MACE-MPA-0 (machine-learned potential) run on tetragonal MoGeSi [I4mm], +1.2% (110) biaxial strain finished: mean atomic volume = 15 Å³ per atom
DFT-PBE run on tetragonal Pb₂SSe [P4̄m2] (remark: without LO-TO splitting) finished: ω_max(Γ) = 190 1/cm
SevenNet-0 (machine-learned potential) run on trigonal Sc₂CO [P3m1], fixed Ga₂CO cell (remark: without LO-TO splitting) finished: ω_max(Γ) = 646 1/cm
EAM (force field) run on gamma titanium aluminide, +2% [100] uniaxial strain finished: frequency of the lowest Γ-point optical mode (negative values denote imaginary frequencies) = 271.3 1/cm